Calculated properties

At the r2SCAN+rVV10 level, the Bi4Se3 (0001)/Cu (111) interface, coincidence cell 4 shows a work of separation of 1.20 J/m^2, a shortest nearest-neighbour distance across the interface of 2.64 Å and a CPD of -0.749 eV.
At the r2SCAN+rVV10 level, the ZrMo2 (100)/Ni3Sn4 (100) interface shows a work of separation of 3.99 J/m^2, a shortest nearest-neighbour distance across the interface of 2.41 Å and a CPD of -0.602 eV.
At the r2SCAN+rVV10 with HSE06 band edges level, P42/mnm TaO2(100) on Fd-3m MgAl2O4(111) (remark: this method failed a lab check: a barrier's change between two metals on one substrate) shows a ΦBn of 4.19 eV and a ΦBp of 3.08 eV.
At the r2SCAN+rVV10 with HSE06 band edges level, the monoclinic HfO2 (11-1)/InSb (100) interface shows a valence band step from the substrate to the film of -4.18 eV and a conduction band step from the substrate to the film of 1.39 eV.